WPt3Cu2 (space group P4/mmm) by LDA → E_form -0.22 eV/atom
CaPd2Au4 (space group I4/mmm), zinc-on-palladium substitution (Zn_Pd), 1 in every 8 substituted by r2SCAN+SOC (remark: doubtful: it includes the strain energy of another functional's geometry) → substitution energy -0.58 eV
RhCoNiAl3 (space group P4mm), (110) face, slab thickness = 6.2 Å by PBEsol → surface formation energy 2.02 J m-2
ordered Mg0.5Cd0.5S (space group Pna21), (100) face, slab thickness = 3.5 Å by HSEsol → E_vac − E_VBM 6.78 eV
Ga8P6AsSb (space group Amm2), neutral missing gallium atom (v_Ga) (next to 3 P and 1 Sb), 32-atom supercell, elemental reference states by PBEsol → defect formation energy 2.69 eV
LaRuSn (space group C2/m) by HSE06 → density of states N(E) averaged over approximately E_F ± 0.4 eV 0.336 states/eV per atom
Pd6NiAg (space group P4/mmm), neutral missing palladium atom (v_Pd) (next to 4 Ni and 8 Pd), 32-atom supercell, elemental reference states by r2SCAN → defect formation energy 1.13 eV
TiVMo2N4 (space group P3m1), (11-20) face, slab thickness = 4.2 Å by HSE06 → density of states N(E) averaged over approximately E_F ± 0.2 eV 0.234 states/eV per atom
La4Pt3Zn (space group Pmm2) by r2SCAN → unit-cell parameter a 4.018 Å, b-axis lattice constant 4.566 Å, cell parameter along the c axis 11.27 Å
NiAuAgIn2 (space group P3m1), (11-20) surface, 4.4 Å film by r2SCAN → surface formation energy 0.88 J m-2
Hg2Zn4STe5 (space group Cm), neutral missing mercury atom (v_Hg) (next to 1 S and 3 Te), 36-atom supercell, elemental reference states by r2SCAN → defect formation energy 1.73 eV
MgFeF4 (space group C2/c), (001) face, slab thickness = 5.3 Å by r2SCAN+rVV10 → E_vac − E_VBM 4.42 eV
MgPd7Te2 (space group Fmmm), sulfur-on-tellurium substitution (S_Te), 1 in every 6 substituted by r2SCAN → substitution energy 0.49 eV
rhombohedral barium titanium oxide (space group R3m) by PBEsol → CBM effective mass 0.96 m_0 [measured: BaTiO3 (P4mm): electron mass 6.5 m_e]
TiPt2, (010) film, about 8 Å thick, with Pd for the outermost Pt by HSE06 (remark: doubtful) → density of states N(E) averaged over approximately E_F ± 0.2 eV 0.516 states/eV per atom
KNa2P (space group Pmmn), (010) face, slab thickness = 6.4 Å by HSE12 → E_vac − E_VBM 2.99 eV
Sr2Pt3AuAs4 (space group P-4m2), neutral strontium antisite on the platinum site (Sr_Pt) (4-fold site), 40-atom supercell, elemental reference states by HSE06 (remark: doubtful: it includes the strain energy of another functional's geometry) → defect formation energy -0.18 eV
Zr6CO (space group R32), neutral carbon self-interstitial (C_i), 32-atom supercell, elemental reference states by optB88-vdW (remark: doubtful: it includes the strain energy of another functional's geometry) → defect formation energy -1.74 eV
Ta2VO6 (space group P-31m) by TASK → maximum local spin moment 2.698 Bohr magnetons
Ag2HgGeS2Te2 (space group Fmm2), (110) face, slab thickness = 15.0 Å by HSE06 → calculated smallest direct gap 1.322 eV
La2Pd6B (space group P-3m1), neutral palladium antisite on the lanthanum site (Pd_La), 27 atoms/cell by r2SCAN → average outward displacement of the defect's nearest neighbors -0.088 Å, largest displacement magnitude among host-lattice atoms 0.257 Å
Yb5Ag3 (space group Fmmm), neutral nitrogen in an interstitial position (N_i), supercell size: 32 atoms, chemical potential limit: Yb-rich by LDA (remark: doubtful: it includes the strain energy of another functional's geometry) → defect formation energy -2.53 eV
TiFeP (space group Pnma), (001) surface, 10.1 Å film by PBEsol+DMFT → calculated energy band gap 0.00 eV
Ti3Cu4Ge2 (space group P31m), neutral Ge-on-Cu antisite (12-fold site), 27-atom cell, from the pure elements by PBEsol → defect formation energy 0.15 eV
ordered Si0.5Sn0.5 (space group Fmmm), (001) face, 16.4 Å film with H-terminated surfaces by r2SCAN+SOC (remark: doubtful: it includes the strain energy of another functional's geometry) → surface energy γ relative to the bulk crystal and gas-phase H2 0.819 J m-2
Rb2Mn3Se4 (space group Ibam), neutral Mn vacancy (site 2 of 2), 36-atom cell, from the pure elements by MACE-MPA-0 (machine-learned potential) (remark: not the ground state) → defect formation energy 0.57 eV
Hf4SiN3 (space group P63/mmc), carbon-on-nitrogen substitution (C_N) (site 1 of 2), 1 in every 18 substituted by HISS (remark: doubtful: the k-mesh, or the interpolation on it, may be too coarse) → density of states N(E) averaged over approximately E_F ± 0.4 eV 0.291 states/eV per atom
Ru6CoAg (space group P4/mmm), cadmium-on-silver substitution (Cd_Ag), 1 in every 4 substituted by mBEEF (remark: doubtful: it includes the strain energy of another functional's geometry) → substitution energy 0.01 eV
YTi2Co2 (space group I4/mmm) by r2SCAN → density of states N(E) averaged over approximately E_F ± 0.2 eV 0.744 states/eV per atom
Cs2KIrF6 (space group Fm-3m), (110) face, slab thickness = 9.6 Å by r2SCAN+SOC → surface formation energy 0.41 J m-2
VCo3 (space group Pm-3m), lead-on-vanadium substitution (Pb_V), 1 in every 8 substituted by HSE06 → density of states N(E) averaged over approximately E_F ± 0.4 eV 0.297 states/eV per atom
Hf3ZrO2 (space group Imma) by HSE06 → calculated energy band gap 0.00 eV